Simulation summary

With PBE, we obtain for neutral antisite Sn on the Se sublattice (next to 1 Pt and 2 Sn) in a sheet of Sn2ZrPtS4Se4 (36-site supercell) (remark: doubtful) a conduction band minimum below the vacuum level of 5.34 eV.

Calculations on zinc silicon nitride(11-20) (space group P3m1) (10.7 Å thick film) with PBEsol+U (remark: doubtful: it includes the strain energy of another functional's geometry) yield an E_surf of 1.33 J m-2.

With PBE+D3(BJ), we obtain for Se-site Cl in MgAl2S2Se2 (space group R-3m) (1 in every 8, with -2.4% equibiaxial strain parallel to (0001) in the ordered crystal's frame) a unit cell dimension a of 3.694 Å, a lattice parameter c of 37.96 Å, a ⟨dNN⟩ (dopant site, 3-fold coordination) of 2.630 Å and a relative change in volume per atom of 0.417 %.

With PBE, we obtain for a neutral Li interstitial in Zn2SnGeO6 (space group R3) (40-atom cell) a greatest distance moved by any host atom of 0.423 Å.